{"formula": "AlSiCN", "sg": "Pmc2_1", "xc": "r²SCAN", "shear modulus [GPa]": 162, "Young's modulus [GPa]": 389}
{"formula": "YMgCu4", "sg": "F-43m", "xc": "r²SCAN", "volume [Å³ per atom]": 15}
{"formula": "CuSbTe", "sg": "Pbcn", "case": "(010) surface", "xc": "r²SCAN", "surface energy [J/m²]": 0.3}
{"formula": "ordered Sn0.125Ge0.875Te", "sg": "Fm-3m", "xc": "r²SCAN+rVV10", "density [g/cm³]": 6.36, "cohesive energy [eV/atom]": 3.29, "states at Fermi level [per eV per atom]": 0.01}
{"formula": "Li4Fe3GaO8", "sg": "P-4m2", "case": "transition: Néel", "xc": "HSE06 fit to orders", "mean-field Néel temperature by the fit to orders in HSE06 [K]": 652, "Curie-Weiss temperature by the fit to orders in HSE06 [K]": -572}
{"formula": "Ca3SbN", "sg": "Pm-3m", "xc": "HSE06", "calculated least direct gap [eV]": 1.10}
{"formula": "AgAsF6 (silver hexafluoroarsenate(V))", "sg": "Fm-3m", "xc": "r²SCAN", "volume [Å³ per atom]": 18}
{"formula": "Rh2Al9", "sg": "P2_1/c", "xc": "r²SCAN", "energy of formation [eV per atom]": -0.5}
{"formula": "BaSi6N8", "sg": "Imm2", "xc": "diffusion Monte Carlo on cohesion (with LDA's fixed nodes)", "cohesive energy by diffusion Monte Carlo [eV per atom]": 5.90}
{"formula": "TiVC2", "sg": "R-3m", "xc": "r²SCAN", "shear modulus [GPa]": 217, "Young's modulus [GPa]": 522}
{"formula": "Zr3Ni3Sb4", "sg": "I-43d", "case": "no spin", "xc": "r²SCAN", "density [g/cm³]": 8.28, "cohesive energy [eV/atom]": 4.84}
{"formula": "bixbyite-type thallic oxide", "expt.": "band gap 1.6 eV (avicennite)", "xc": "HSE06", "calculated band gap [eV]": 0.2}